Relaxed structures from a DFT study of the recoil ejection of F from the surface of initially bare Ge(100), with buckled dimers (p(2×2)), then modified (added F: 12.5 per nm²)

They can include metastable forms, forms that only their symmetry keeps from distorting, and reference structures, such as a clean host or a free molecule. Many lattices were held, and may come from another functional. Learned potentials proposed many of the starting structures, and made any amorphous part.

A slab (16 F, 56 Ge and 16 H atoms), relaxed in r2SCAN with the first 32 atoms held:
88
Lattice="11.3135 0 0 0 11.3135 0 0 0 25" pbc="T T F"
H 3.683 0.842 2.007
H 9.322 0.855 2
H 4.815 1.974 2.007
H 10.459 1.992 2
H 0.855 3.665 2
H 6.498 3.683 2.007
H 1.992 4.802 2
H 7.63 4.815 2.007
H 3.665 6.511 2
H 9.34 6.498 2.007
H 4.802 7.649 2
H 10.472 7.63 2.007
H 0.842 9.34 2.007
H 6.511 9.322 2
H 1.974 10.472 2.007
H 7.649 10.459 2
Ge 2.828 0 2.938
Ge 8.485 0 2.938
Ge 0 2.828 2.938
Ge 5.657 2.828 2.938
Ge 2.828 5.657 2.938
Ge 8.485 5.657 2.938
Ge 0 8.485 2.938
Ge 5.657 8.485 2.938
Ge 1.414 1.414 4.353
Ge 7.071 1.414 4.353
Ge 4.243 4.243 4.353
Ge 9.899 4.243 4.353
Ge 1.414 7.071 4.353
Ge 7.071 7.071 4.353
Ge 4.243 9.899 4.353
Ge 9.899 9.899 4.353
Ge 5.657 0 5.762
Ge 2.828 2.828 5.762
Ge 8.489 2.824 5.761
Ge 0 5.656 5.762
Ge 5.661 5.652 5.761
Ge 2.832 8.48 5.761
Ge 8.485 8.485 5.762
Ge 0.004 11.309 5.761
Ge 4.242 1.412 7.173
Ge 9.902 1.408 7.173
Ge 1.413 4.24 7.173
Ge 7.074 4.236 7.173
Ge 4.245 7.064 7.173
Ge 9.898 7.068 7.172
Ge 1.417 9.893 7.173
Ge 7.07 9.897 7.173
Ge -0.001 2.826 8.589
Ge 5.656 2.826 8.589
Ge 2.828 5.654 8.589
Ge 8.485 5.654 8.589
Ge -0.001 8.482 8.589
Ge 5.656 8.482 8.589
Ge 2.828 11.311 8.589
Ge 8.484 11.311 8.589
Ge 1.416 1.414 9.987
Ge 7.073 1.414 9.987
Ge 4.244 4.243 9.987
Ge 9.901 4.243 9.987
Ge 1.416 7.071 9.987
Ge 7.073 7.071 9.987
Ge 4.244 9.9 9.987
Ge 9.901 9.899 9.987
Ge 2.846 2.814 11.329
Ge 8.501 2.815 11.329
Ge 0.017 5.642 11.329
Ge 5.673 5.643 11.329
Ge 2.844 8.472 11.329
Ge 8.503 8.471 11.329
Ge 0.016 11.3 11.328
Ge 5.674 11.299 11.329
F 4.252 1.42 11.394
F 9.909 1.42 11.393
F 1.424 4.248 11.392
F 7.081 4.248 11.393
F 4.252 7.077 11.393
F 9.909 7.076 11.393
F 1.424 9.905 11.393
F 7.081 9.905 11.393
F 2.829 2.82 13.059
F 8.486 2.82 13.059
F 0.001 5.648 13.059
F 5.657 5.648 13.059
F 2.829 8.477 13.059
F 8.486 8.477 13.06
F 0 11.305 13.06
F 5.657 11.305 13.059
